In₃CuSb₂Te₂ (space group P4̄m2) (-1% [100] uniaxial strain) was studied in BEEF-vdW, where its strain energy equals 0.486 meV/atom and its σ_uniaxial (tensile > 0) equals -0.459 GPa.
Within rVV10, SnO (space group Pmn2₁) (strained +2.25% in shear between [100] and [010]) is found to have a strain energy of 0.117 meV/atom and a shearing stress of 0.091 GPa.
Within vdW-DF-cx, rock-salt ZnO (space group Fm-3m) (-1.5% uniaxial strain along [111]) is found to have a strain energy of 1.674 meV/atom and a σ_uniaxial (tensile > 0) of -3.071 GPa.
Pt₂Ta (space group Cmcm) (-0.75% [100] uniaxial strain) was studied in MACE-MPA-0 (machine-learned potential), where its strain energy equals 5.859 meV/atom and its σ_uniaxial (tensile > 0) equals -3.515 GPa.
YNbO4 (space group P2/c) (+2.4% uniaxial strain along [100], other dimensions held) was studied in PBEsol, where its strain energy equals 6.614 meV/atom and its σ_uniaxial (tensile > 0) equals 7.242 GPa.
Within SCAN, PtCoO2 (space group R-3m) (+2.4% biaxial strain in the (0001) plane, other dimensions held) is found to have a strain energy of 18.87 meV/atom and a mean in-plane normal stress in the tension-positive convention of 12.08 GPa.
Within PET-OMAD-S+D3(BJ) (machine-learned potential), SiP (space group R3̄m) (+2% equibiaxial strain in (0001)) is found to have a strain energy of 8.324 meV/atom and a mean in-plane normal stress in the tension-positive convention of 3.520 GPa.
CaSr₂BaSe₄ (space group Cmmm) (-0.75% equibiaxial strain in (010)) was studied in r2SCAN, where its strain energy equals 1.249 meV/atom and its mean in-plane normal stress in the tension-positive convention equals -0.878 GPa.
Within r2SCAN, MgZnO2 (space group Cmmm) (-0.5% biaxial strain in the (001) plane) is found to have a strain energy of 0.310 meV/atom and a mean in-plane normal stress in the tension-positive convention of -0.685 GPa.
Within MACE-MPA-0 (machine-learned potential), Zn₃CdSe₃Te (space group Cm) (-1.5% [001] uniaxial strain) is found to have a strain energy of 0.919 meV/atom and a σ_uniaxial (tensile > 0) of -0.717 GPa.
Fe3Ge (space group Pm-3m) (-2% uniaxial strain along [111]) was studied in SevenNet-0 (machine-learned potential), where its strain energy equals 2.918 meV/atom and its σ_uniaxial (tensile > 0) equals -3.924 GPa.
Within PBEsol, SnHgAg₂S₃Se (space group Cm) (+1% [010] uniaxial strain) is found to have a strain energy of 0.319 meV/atom and a σ_uniaxial (tensile > 0) of 0.408 GPa.
Within r2SCAN, 15R-ZnS (+3.6% [112̄0] uniaxial strain, lateral dimensions fixed) is found to have a strain energy of 9.652 meV/atom and a σ_uniaxial (tensile > 0) of 4.269 GPa.
Within PET-MAD-S 1.6 (machine-learned potential), hexagonal WC (space group P-6m2) (+1.5% biaxial strain in the (11-20) plane) is found to have a strain energy of 10.70 meV/atom and a mean in-plane normal stress in the tension-positive convention of 10.88 GPa.
BeO (space group P42/mnm) (+2.4% biaxial strain in the (100) plane) was studied in PET-OMat-S+D3(BJ) (machine-learned potential), where its strain energy equals 9.972 meV/atom and its mean in-plane normal stress in the tension-positive convention equals 9.237 GPa.
In₃AlP₂AsSb (space group P1) (-1% [010] uniaxial strain) was studied in r2SCAN, where its strain energy equals 0.493 meV/atom and its σ_uniaxial (tensile > 0) equals -0.579 GPa.